r²SCAN on HSE06 geometries gives a N(P)-H(i) pair in zincblende gallium phosphide (charge 0, spin 1/2, about C3v symmetry, nucleus: P with 4 Ga at 2.36 Å, 9.97 Å from the atom with the most spin, mean of 3 alike) (remark: the isotropic part lacks core polarization) an isotropic ³¹P hyperfine coupling a of 6.59 MHz and an axial ³¹P hyperfine coupling b (A∥ = a + 2b) of 0.19 MHz.